{"compound": "amorphous SiO2 with 4.1 OH per nm²", "system": "etch step (*O)2SiF2 + H2(g) → (*O)SiHF2 + *OH (H2 breaking the Si-O back bond; once the site has reacted with 1 HF), at the Si that starts bonded to F at 1.57, F at 1.58, O at 1.60 and O at 1.61 Å, whose 1.61 Å bond breaks, 1.45 nm² cell", "method": "HSE06-D3(BJ)//r²SCAN+rVV10 with a CCSD(T) cluster correction", "remark": "r2SCAN+rVV10 missed its lab check on barriers; one patch of a glass that a learned potential made; one site of one small amorphous model; the surface is metastable, as it has a lower form", "energy barrier from the adsorbed reactants to the transition state [eV]": 2.63, "barrier height relative to the separated reactants [eV]": 2.58, "energy barrier for the reverse reaction [eV]": 1.78}
{"compound": "otherwise bare Si(001)-(2×1)", "system": "reaction H* + H* → H2(g) (recombinative desorption) at neighbouring atoms of two dimers in one row (Si-H and Si-H), 2.36 nm² supercell", "method": "rev-vdW-DF2//r²SCAN+rVV10", "remark": "r2SCAN+rVV10 missed its lab check on barriers; a bare dimer is flat rather than buckled in some state; the reference surface relaxed to a lower form", "activation energy Ea [eV]": 2.01, "reverse barrier from the adsorbed products [eV]": 0.06}
{"compound": "clean Ge(001)-2×1", "system": "reaction SbH3(g) → SbH2* + H* (dissociative adsorption) at neighbouring atoms of two dimers in one row (bare Ge and bare Ge), 2.56 nm² cell", "method": "rev-vdW-DF2//r²SCAN+rVV10", "remark": "r2SCAN+rVV10 missed its lab check on barriers; a barrierless path may exist", "activation barrier from the adsorbed state [eV]": 0.35, "transition state energy with respect to the isolated reactants [eV]": -0.29, "activation energy for the back reaction [eV]": 1.11}
{"compound": "amorphous Ta2O5 film surface with an areal OH density of 4.7/nm²", "system": "reaction SiMe2(NMe2)2 → SiMe2(NMe2)* + NMe2* (SiMe2(NMe2)2 = bis(dimethylamino)dimethylsilane), surface cell area 1.27 nm²", "method": "r²SCAN+rVV10", "remark": "this method missed its lab check on barriers; one patch of a glass that a learned potential made; the slab has a lower form", "Ea from the adsorbed state [eV]": 0.94, "TS energy relative to separated reactants [eV]": -0.47}
{"compound": "otherwise clean Si(001)-2×1, with one Ge atom just under the site", "system": "reaction GeH3* → GeH2* + H* (decomposition of an adsorbed fragment; the group's H moves to a surface Si atom that is two bonds from its site, and its Ge atom bonds to a surface Si atom that is three or more bonds from its site) at the two atoms of one dimer (Si-GeH3 and Si-H), 2.36 nm² cell", "method": "r²SCAN+rVV10", "remark": "this method missed its lab check on barriers; a lower path may exist; other bonds change too; the saddle covers only part of the step; the saddle may be that of another motion", "activation energy Ea [eV]": 1.11}
{"compound": "beta-Si3N4 (0001) surface, 6.0 NH2/nm² + 6.0 NH/nm²", "system": "reaction Hf-N-H* + SiH2I2 → Hf-N-SiH2I* + HI (next cycle's ligand exchange; following N-H* + HfCl4 → N-HfCl3* + HCl and then N-HfCl3* + NH3 → N-HfCl2(NH2)* + HCl and then N-HfCl2(NH2)* + NH3 → N-HfCl(NH2)2* + HCl and then N-HfCl(NH2)2* + NH3 → N-Hf(NH2)3* + HCl; the grafted Hf is bonded to one N and two NH2 of the surface), 1.50 nm² supercell", "method": "r²SCAN+rVV10", "remark": "this method missed its lab check on barriers; a higher saddle may lie on the way", "activation barrier from the adsorbed state [eV]": 1.61, "transition state energy with respect to the isolated reactants [eV]": -0.34, "reverse barrier from the adsorbed products [eV]": 2.02, "Ea,overall incl. desorption (largest energy increase from any state to a later one) [eV]": 1.97}
{"compound": "GaN(0001)-(2×2):H with N adatoms", "system": "reaction B(C2H5)3(g) + H* → B(C2H5)2* + C2H6(g) (exchange with a surface group; the molecule's C atom bonds to the surface group's H atom, and the rest of the molecule stays on the surface) at a surface N adatom, 1.05 nm² supercell", "method": "HSE06-D3(BJ)//r²SCAN+rVV10", "remark": "not checked against measurements; a higher saddle may lie on the way", "Ea (relative to an intermediate) [eV]": 1.68, "transition state energy with respect to the isolated reactants [eV]": -0.90, "activation energy of the reverse reaction starting from an intermediate [eV]": 1.80}